PBEsol predicts that GeWO5 (space group I4mm) (at 6 GPa) has a change in cell volume of -4.098 %.

r²SCAN+D3(BJ) gives MgZnNBr (space group R3m) (at 0.5 GPa) a change in cell volume of -0.632 %.

PBE+D3(BJ) predicts that trigonal Se (space group P3221) (at 2 GPa) has a change in cell volume of -6.466 %.

rev-vdW-DF2 gives TiMo2ReTe8 (space group P-6m2) (at 4 GPa) a change in cell volume of -8.310 %.

PBEsol gives SrPbTi2O6 (space group I-42m) (at 8 GPa) a change in cell volume of -3.872 %.

PBE gives TiVMoN3 (space group P3m1) (at 3 GPa) a change in cell volume of -0.954 %.

PBEsol gives BaAl2SnO6 (space group P4/mmm) (at 16 GPa) a change in cell volume of -7.408 %.

PBE+D3(BJ) gives WAsBr (space group P-6m2) (at 3 GPa) a change in cell volume of -4.273 %.

PBEsol gives Ni4Ag5Sn3 (space group P3m1) (at 4.5 GPa) a change in cell volume of -3.159 %.

PBE predicts that TaVS5 (space group I4mm) (at 0.5 GPa) has a change in cell volume of -0.954 %.

PBE+D3(BJ) predicts that ReSTe (space group P-6m2) (at 4 GPa) has a change in cell volume of -6.537 %.

PBEsol gives RbPb2I5 (space group I4/mcm) (at 4 GPa) a change in cell volume of -14.40 %.